DFT results

With rev-vdW-DF2, we obtain for atomic F adsorbed on Ru(0001) a vibrational zero-point energy change accompanying adsorption of 0.04 eV, a net Bader charge of the adsorbate of -0.64 e, a ΔΦ_ads at an area of 1.02 nm² per adsorbate of 0.12 eV and an upper end of the adsorbate's harmonic vibrational spectrum of 350 cm-1. With rev-vdW-DF2, we obtain for SiI3N(CH3)2 on Si-terminated tetragonal MoSi2(112) a vibrational zero-point energy change accompanying adsorption of 0.03 eV, a net Bader charge of the adsorbate of -0.06 e, a ΔΦ_ads at an area of 1.24 nm² per adsorbate of -0.61 eV and an upper end of the adsorbate's harmonic vibrational spectrum of 3034 cm-1.